Simulation summary

Formula	Case	Functional	Remark	Result
[CeF₅]2− in water	trigonal bipyramidal, doublet	ωB97M-V/SMD//B3LYP-D4 with no outer waters	-	Ce charge in Knizia's intrinsic atomic orbital scheme 1.38 e; ⟨q_IAO⟩ of the F ligands -0.68 e; electron spin population at the cerium centre 1.01
host In-O bond close to the interface of an amorphous HfO₂ film on amorphous In₂O₃	0.5 Å into the amorphous In2O3 from interface 1, total charge 0, reaction: among the atoms of In-O + H2, a step that breaks In-O, In-O, In-O, In-O, In-O, In-O and H-H and forms In-O, In-O, In-O, In-H, In-H, In-O, In-O, In-O and O-H	HSE06 hybrid DFT	one path at one site in one model; a more direct path may be much lower; may include a change elsewhere in the stack; not checked against measurements	forward reaction barrier 0.87 eV; backward barrier 1.72 eV
a free-standing (101) film of 8 cation layers cut from polar orthorhombic (Pca21) ZrO2	polar axis c, with 5 H2O taken up on each face per 37 Å² cell	r2SCAN+rVV10	not checked against measurements; it may have no barrier to the lower form; only metastable	average bond length d_avg in cation layer 1 counted from the face on the positive side of the polarization 2.133 angstrom; average bond length d_avg in cation layer 2 counted from the face on the positive side of the polarization 2.136 angstrom; average bond length d_avg in cation layer 3 counted from the face on the positive side of the polarization 2.143 angstrom; average bond length d_avg in cation layer 4 counted from the face on the positive side of the polarization 2.131 angstrom; average bond length d_avg in cation layer 5 counted from the face on the positive side of the polarization 2.136 angstrom; average bond length d_avg in cation layer 6 counted from the face on the positive side of the polarization 2.134 angstrom
α-CaF₂	As substitutional on Ca	r2SCAN meta-GGA	this charge state isn't settled	net atomic charge of As from Bader analysis, defect charge state -4 -1.31 e; net atomic charge of As from Bader analysis, defect charge state -5 -2.00 e